AuCs₂Cu₂I₆ (C2/m, #12) / r²SCAN+rVV10 / effective mass of electrons along the crystallographic b axis: 0.25 m₀ / electron effective mass at 17° from the normal to the ab plane: 8.5 m₀ / m_e* (17° from [100]): 39 m₀